Computed values

compound & case & method & remark & distance of closest approach (at 1000 eV) [Å] & distance of closest approach (at 3000 eV) [Å] \\
\hline
rubidium–cesium neutral-atom pair in isolation & lowest electronic state found, head-on collision, by centre-of-mass energy & scalar-relativistic r2SCAN & not checked against measurements & 0.702 & 0.4936 \\